Calculations on InSeS (Cm) with MACE-MPA-0+D3(BJ) (machine-learned potential) yield a shear modulus (Hill average) of 13.08 GPa, a Young's modulus (Hill average) of 34.30 GPa and a Poisson's ratio (Hill average) of 0.311. With PET-OMat-S (machine-learned potential), we obtain for BiIrZr6Sb (P-6) a shear modulus (Hill average) of 46.40 GPa, a Young's modulus (Hill average) of 121.8 GPa, a highest zone-centre vibration of the computed cell of 214.9 cm⁻¹, an energy of mixing from Zr6IrSb2 and Zr6IrBi2 in the P-62m structure of -1.383 meV/atom, a Poisson's ratio (Hill average) of 0.313 and a longitudinal speed of sound in a polycrystal of 4.401 km/s.